DFT results

When the reaction Ti(CH3)Cp2* → Ti(CH3)(Cp)* + (Cp)* on N/Ti-terminated TiN(100) is calculated with rev-vdW-DF2, the length of the breaking Ti-C bond in the transition state is 3.02 Å, the absolute value of the transition-state imaginary frequency, frozen slab is 101 cm-1, the net atomic Bader charges summed over the adsorbate in the transition state is -0.41 e and the ZPE(TS) − ZPE(reactant state) is -0.01 eV.